Computed values

formula  space group  case  theory  result
NbMnB2  Amm2  spins ferromagnetic  PBE  lattice parameter along the a axis 3.049 Å; unit cell dimension b 3.187 Å; c-axis lattice parameter 8.261 Å; volumetric mass density 7.011 g cm⁻³; average nearest-neighbor distance 2.048 Å
BaSrZrHfO6  No. 47  P = 10 GPa  PBE0@PBE  theoretical Eg 6.06 eV